| crystal | case | theory | remark | E_sub (no ZPE or thermal corrections) [kJ/mol] | heat of sublimation at 298 K (approximated as static energy − 2RT) [kJ/mol] | D4 contribution to ΔE_sub (static) [kJ/mol] |
|---|---|---|---|---|---|---|
| solid Sc(C5Me5)2(allyl) | molecular solid, I-4, 4 f.u. per primitive cell, assumed isostructural with the lutetium analogue | PBE0-D4//rev-vdW-DF2 | the same calculation in rev-vdW-DF2 missed its lab check on differences between like compounds | 105.1 | 100.1 | 121.3 |